Calculated properties

In₅P₄Sb (Cm, No. 8) by MACE-MPA-0 (machine-learned potential) => volume 28.2 Å³/atom
Ga₂IrRu (P4/mmm, No. 123) by PET-MAD-S 1.6 (machine-learned potential) => volume 13.6 Å³/atom